Simulation summary

At the PBEsol on r2SCAN geometries level, one impact of a neutral 25 eV Ar atom on Si(100)-(2×1) with 0.5 ML OH and 0.5 ML H, one of each on every dimer, OH on the same side of every dimer in the row (incident along the normal, aimed at a point 0.1 Å from the highest Si atom, on a line that passes 0.97 Å from H 2.0 Å above the top and 0.73 Å from O 1.5 Å above the top, slab at 0 K, at the moment of the greatest force on the projectile) (remark: not checked against measurements; one trajectory, not a mean) shows a potential energy (relative to the slab at rest and the projectile far away) of 6.69 eV.
According to RPBE on r2SCAN geometries, one impact of a neutral 50 eV Ar atom on (0001) surface of α-quartz SiO₂ with 9.7 geminal silanols per nm², after 9.7 OH/nm² have been substituted by Cl (incident along the normal, on a line that passes 1.93 Å from Cl 0.7 Å above the top and 0.54 Å from O 1.4 Å below the top, slab at 0 K, at the moment of the greatest force on the projectile) (remark: not checked against measurements; one trajectory, not a mean) has a potential energy (relative to the slab at rest and the projectile far away) of 20.98 eV.